{"formula": "tetragonal indium metal", "sg": "I4/mmm", "case": "ε_[110] = -0.8%, uniaxial", "measured": "unstrained In (I4/mmm): band gap 0 eV (a metal, no gap)", "xc": "HSE06", "calculated band gap [eV]": 0.0}